## InGaZnO₄ in the amorphous state, O atom (bonded to 1 In and 3 Zn; 2.64 Å from the defect) at an O vacancy holding two H (charge +2; as one H on metal and a hydroxyl; the missing O was bonded to 2 Ga and 1 Zn; nearest metals Ga at 2.0 Å, Zn at 2.1 Å, Ga at 2.5 Å, Ga at 3.1 Å and In at 3.4 Å)
r²SCAN results
remark: not checked against measurements; a learned potential made the glass; without the cell's charged background, about 0.2 eV higher per unit of positive charge; with the core hole its sign may differ
initial-state O 1s binding energy relative to the average for oxygen in the defect-free film: 0.42 eV
initial-state contribution to the O 1s binding energy shift, referenced to the same atom with no defect present: 0.09 eV

## amorphous In-Ga-Zn oxide (In:Ga:Zn = 3:1:1), O atom (bonded to 4 In; 2.91 Å from the defect) at an O vacancy holding one H (charge +1; as H on metal; the missing O was bonded to 1 In and 3 Zn; nearest metals Zn at 2.0 Å, Zn at 2.1 Å, Zn at 2.4 Å, In at 2.5 Å and In at 3.0 Å)
r²SCAN results
remark: not checked against measurements; a learned potential made the glass; without the cell's charged background, about 0.2 eV higher per unit of positive charge; with the core hole its sign may differ
initial-state O 1s binding energy relative to the average for oxygen in the defect-free film: 0.54 eV
initial-state contribution to the O 1s binding energy shift, referenced to the same atom with no defect present: 0.04 eV

## amorphous In-Ga-Zn oxide (In:Ga:Zn = 1:3:2), O atom (bonded to 1 In, 1 Ga and 1 Zn; 3.08 Å from the defect) at an O vacancy holding two H (charge +2; as one H on metal and a hydroxyl; the missing O was bonded to 2 Ga and 1 Zn; nearest metals Ga at 1.9 Å, Ga at 2.0 Å, Zn at 2.9 Å, Ga at 3.3 Å and Ga at 3.3 Å)
r²SCAN results
remark: not checked against measurements; a learned potential made the glass; without the cell's charged background, about 0.2 eV higher per unit of positive charge; with the core hole its sign may differ
initial-state O 1s binding energy relative to the average for oxygen in the defect-free film: -0.18 eV
initial-state contribution to the O 1s binding energy shift, referenced to the same atom with no defect present: -0.12 eV